hexagonal Al2Mo3O8 (P63mc) was studied in DFT (r2SCAN), where its D_calc equals 5.81 g/cc, its energy above the convex hull of competing phases equals 61 meV atom⁻¹ and its cohesive energy equals 6.03 eV per atom.
rhombohedral Bi5Sb3S12 (R3) was studied in r²SCAN+rVV10, where its D_calc equals 5.17 g/cc, its energy above the convex hull of competing phases equals 111 meV atom⁻¹ and its cohesive energy equals 3.19 eV per atom.